Q: What does MACE-MPA-0 (machine-learned potential) give for Ga12Ni3Fe (Amm2, No. 38)?
A: The G_Hill is 38.96 GPa, the Hill-averaged Young's modulus is 101.2 GPa, the highest Gamma-point phonon wavenumber of the calculated cell is 290.9 cm⁻¹, the mixing energy relative to NiGa3 and FeGa3 in the P42/mnm structure is -1.582 meV per atom, the ν (Hill average) is 0.299 and the longitudinal sound velocity v_l (polycrystalline) is 4.462 km s⁻¹.

Task: estimate the rev-vdW-DF2 result for the point defect Ti_{Nb} (site 3 of 5) in Nb12TaSb3 (Pmmm, No. 47) (doped with 8.33% titanium).
Answer: density of states within about 0.4 eV of the Fermi energy 0.862 states/eV per atom

Q: What does SOGGA give for a (001) film of Au5Cu4 (about 7 Å thick)?
A: The density of states within about 0.2 eV of the Fermi energy is 0.260 states/eV per atom.

Q: What does LC-ωPBE give for Ca3Sb2S4Te2 (C2/m, No. 12)?
A: The computed largest E_g near the Fermi energy is 5.649 eV and the computed E_gap (HOMO-LUMO) is 5.649 eV.